Calculated properties

| formula | space group | case | theory | remark | result |
|---|---|---|---|---|---|
| HgLi3 | Fm-3m | (110) surface, 6.9 Å film | GGA-PBE | - | WF 3.43 eV |
| monoclinic WNbS<sub>4</sub> | Pm | - | PBE+D3(BJ) | - | formation energy per atom -1.07 eV atom⁻¹ |
| trigonal Sn<sub>2</sub>CdTe<sub>3</sub> | P-3m1 | (10-10) surface plane, 7.8 Å thick | GGA-PBE | - | E<sub>vac</sub> − E<sub>VBM</sub> 4.64 eV |
| orthorhombic BN | Fmm2 | neutral boron vacancy, 24-atom supercell, B-rich conditions | r²SCAN+rVV10 | doubtful: it includes the strain energy of another functional's geometry | formation energy E<sub>f</sub> 10.28 eV |